DFT results

| Crystal | Symmetry | Method | Result |
|---|---|---|---|
| Ni2SrSb2 | I4/mmm | r2SCAN | average QTAIM atomic volume of Sr 19.1 Å³; average QTAIM atomic volume of Ni 15.9 Å³; average QTAIM atomic volume of Sb 27.7 Å³ |
| CaLaMg4Pt2 | Amm2 | r2SCAN | elastic stiffness constant C44 27.7 GPa; elastic stiffness constant C55 26.8 GPa; elastic stiffness constant C66 43.7 GPa |
| SnAgCa2 | P4/mmm | r2SCAN | average Bader charge of Ca 1.34 e; average Bader charge of Ag -1.09 e; average Bader charge of Sn -1.59 e |
| MgCd3Se4 | P-43m | HSE06 | computed Eg 2.04 eV |
| Sn7Cu2Ba3 | Cmmm | r2SCAN | average Bader charge of Ba 1.18 e; average Bader charge of Cu -0.35 e; average Bader charge of Sn -0.41 e |
| Ga2ZnMg | Pnma | r2SCAN | plasma frequency 5.61 eV; Fermi-surface rms average of vF 9.14 ×10⁵ m/s; resistivity–mean free path product (ρλ) 15.1 ×10⁻¹⁶ Ω m²; ħω_p,min 3.96 eV; maximum plasma frequency 6.28 eV; ρλ product along the best axis 12.2 ×10⁻¹⁶ Ω m² |
| Al2Ag9Ca3 | Immm | r2SCAN | absorption cross section per unit volume of a small sphere in water from 400 to 700 nm 26 μm²/μm³; absorption cross section per unit volume of a small sphere in water from 700 to 1350 nm 3.0 μm²/μm³ |
| CuCa2Po4O10Cl2 | P-1 | r2SCAN+U | cell volume per atom 17.4 Å^3/atom |
| AlIn2Mg6 | P-62m | r2SCAN | unscreened Drude ħω_p 6.29 eV; minimum principal-axis bare plasma energy ħω_p,min 5.67 eV; energy of the lowest plasmon mode 11.75 eV; plasmonic quality factor −ε1/ε2 at 633 nm 1.1; solar absorptance αs (opaque) 21 %; fraction of daylight transmitted by a 10-nm-thick film 12 % |
| aluminium selenide (Al2Se3) | P3m1 | r2SCAN+rVV10 | energy separation ΔE to the next valence band 0.00 eV |
| ZrSc3K3S8 | R-3m | r2SCAN | average Bader charge of K 0.82 e; average Bader charge of Sc 1.89 e; average Bader charge of Zr 2.23 e; average Bader charge of S -1.30 e |
| YScMgIn | F-43m | r2SCAN | plasma frequency 2.72 eV; Fermi-surface rms average of vF 3.24 ×10⁵ m/s; resistivity–mean free path product (ρλ) 22.5 ×10⁻¹⁶ Ω m² |